First-principles data

We ran RPBE on rescaled r2SCAN geometries on a pair of substitutional fluorine (replacing copper) and interstitial oxygen atoms in Cu (#225) (108 atoms in the defect-free supercell) (remark: not checked against measurements; the interaction reaches far, so further shells and periodic images may matter; only an order of magnitude, with no vibrational entropy) and found that its log10 of the equilibrium pairing constant (the pairs' concentration over the product of the lone atoms', all per host atom, in dilute solution at 100 °C) is 7.9 and its log10 of the equilibrium pairing constant (the pairs' concentration over the product of the lone atoms', all per host atom, in dilute solution at 400 °C) is 4.1.